Q: What does ωB97M-V//ωB97X-D3(BJ) give for gaseous VH(OEt)3 (name: triethoxohydridovanadium)?
A: The vanadium 3d content of the orbital vacated by vertical electron removal is 81 %, the oxygen 2p content of the orbital vacated by vertical electron removal is 12 %, the vacated-MO fraction outside the free atoms' occupied AO shells (vertical ionization) is 4 % and the root-mean-square orbital radius r_rms of the electron removed by vertical ionization is 1.1 Å.